| crystal | case | method | remark | thermodynamic transition level ε(0/-1) relative to the valence band maximum of amorphous InGaZnO4 [eV] |
|---|---|---|---|---|
| H interstitial near the interface of noncrystalline SiO2 on noncrystalline InGaZnO4 (model 2) | 3.5 Å from interface 2 in a-InGaZnO4, bonded to 1 O for q = +1 and to 1 Ga + 1 In for q = -1 | HISS | one site in one model; a metastable level in HSE06; not converged with the cell's size; a charge may be bound only by the small cell; the same calculation in HSE06 missed its lab check | 1.13 |